First-principles data

r2SCAN+DMFT at 600 K with no U on the anions, paramagnetic predicts that Sc4TiN5 in I4/m, No. 87 (double counting: following, bands: r2scan, kelvin: 600, wavelength: 633) has a lowest DMFT plasmon energy Ep (most conductive polarization or polarization average) of 1.47 eV.

r2SCAN+DMFT at 600 K with no U on the anions, paramagnetic gives MgMo2O4 in Fd-3m, No. 227 (double counting: following, bands: r2scan, kelvin: 600, wavelength: 633) (remark: as a metal, which may be false) a lowest DMFT plasmon energy Ep (most conductive polarization or polarization average) of 2.09 eV.

r2SCAN+DMFT at 600 K with no U on the anions, paramagnetic predicts that Mg2MoN3 in Cmcm, No. 63 (double counting: following, bands: r2scan, kelvin: 600, wavelength: 633) has a lowest DMFT plasmon energy Ep (most conductive polarization or polarization average) of 1.52 eV.

PBEsol+DMFT at 600 K with no U on the anions, paramagnetic gives FeO in I-4m2 (double counting: following, bands: pbesol, kelvin: 600, wavelength: 633) (remark: as a metal, which may be false) a lowest DMFT plasmon energy Ep (most conductive polarization or polarization average) of 0.59 eV.

r2SCAN+DMFT at 600 K with no U on the anions, paramagnetic gives Sc5HfTi2N8 in C2/m (double counting: following, kelvin: 600, wavelength: 555) a lowest DMFT plasmon energy Ep (most conductive polarization or polarization average) of 1.96 eV.